First-principles data

According to HSE06, an As atom (bonded to 4 Ga at 2.45 to 2.46 Å; 7.6 Å into the GaAs from the interface) in a stack of HfO2 on GaAs(001) with Ga termination (remark: one small model of the interface) has a net charge on As from ground-state IAO population analysis of -0.08 e.
At the HSE06 level, an As atom (bonded to 2 Ga at 2.46 Å and 1 In at 2.67 Å; 2.5 Å from the defect's centre; 0.5 Å into the In0.5Ga0.5As from the interface) at a Ga dangling bond (backed by three As) (charge +1; 1.3 Å into the In0.5Ga0.5As from the interface) in a stack of Al2O3/In0.5Ga0.5As(110) interface (remark: one small model of the interface; the alloy is an ordered stand-in) shows a net charge on As from ground-state IAO population analysis of -0.26 e.
At the HSE06 level, an As atom (bonded to 1 Al at 2.45 Å and 3 Ga at 2.46 Å; 2.1 Å into the Al0.25Ga0.75As from the interface) in a stack of Al0.25Ga0.75As/GaAs(001) with the Al0.25Ga0.75As coherently strained to the substrate (remark: one small model of the interface; the alloy is an ordered stand-in) shows a net charge on As from ground-state IAO population analysis of -0.14 e.